DFT results

Calculations on AgCaF5 in P-1, #2 with DFT-HSE06 yield a calculated lowest direct bandgap of 2.64 eV, a volumetric mass density of 3.43 g/cm³ and a formation energy with respect to competing phases of 68 meV/atom.
Calculations on RuZnO4 (131) in Cmmm, #65 with DFT-r2SCAN yield a surface formation energy of 0.68 J/m^2.
Calculations on yttrium indate (YInO3) in P63cm, #185 with r2SCAN+rVV10 yield a volumetric mass density of 6.02 g/cm³, a formation energy with respect to competing phases of 4 meV/atom and a cohesive energy of 6.02 eV per atom.
Calculations on LiGe2N3 in Cmc21, #36 with DFT-r2SCAN yield a heat of formation of -0.45 eV per atom.
With DFT-r2SCAN, we obtain for the (100) surface of LaBi2O4Br in P21/c a surface formation energy of 0.29 J/m^2.
With DFT-r2SCAN, we obtain for ordered In0.5GaAl0.5O3 in P-1, #2 a volumetric mass density of 5.67 g/cm³, a formation energy with respect to competing phases of 40 meV/atom and a cohesive energy of 5.17 eV per atom.
Calculations on D019 Mn3Ge with DFT-r2SCAN yield an energy lowering from the most stable collinear to a non-collinear spin structure of 113.2 meV per magnetic atom, a noncollinear stabilization energy with the crystal structure held fixed of 117.4 meV per magnetic atom, a stabilisation energy of non-coplanar magnetic order with respect to the lowest-energy planar or collinear order of 0.0 meV per magnetic atom, an energy gain of the lowest magnetic state found (collinear or noncollinear) over the trial's own order of 113.2 meV per magnetic atom, a spin-spin angle θij of the nearest noncollinear pair of 120 ° and a net magnetic moment per magnetic atom with unconstrained spin directions of 0.00 Bohr magnetons.
With DFT-r2SCAN, we obtain for RhCa2O4 in Cmce, #64 (remark: the magnetic order is undecided) a maximum local magnetic moment of 0.52 Bohr magnetons, a saturation magnetization of 0.13 T, a magnitude of the spin polarisation of the Fermi-level density of states of 100 % and an energetic preference for ferromagnetism over the lowest-lying alternative ordering of 1 meV per magnetic atom.
Calculations on trimagnesium dinitride (Mg3N2) in Ia-3, #206 with derived from DFT (r2SCAN) yield a r2SCAN mean-field band gap underlying one-shot GW of 2.22 eV.
Calculations on RbSc5Te8 in C2/m with DFT-r2SCAN yield a heat of formation of -1.47 eV per atom.
Calculations on chalcopyrite CuInS2 in I-42d with r2SCAN+rVV10 yield a volumetric mass density of 4.81 g/cm³, a formation energy with respect to competing phases of -33 meV/atom and a cohesive energy of 3.87 eV per atom. Experimentally, it has a density of 4.75 g/cm³ (chalcopyrite).
With r2SCAN+DMFT at 600 K with a fixed double counting, paramagnetic, we obtain for CoPd7 in I4/mmm a gap in the paramagnetic DMFT spectral function of 0.0 eV, a largest DMFT instantaneous on-site magnetic moment (z component) of 2.03 Bohr magnetons and a DMFT persistent local moment of 1.92 Bohr magnetons.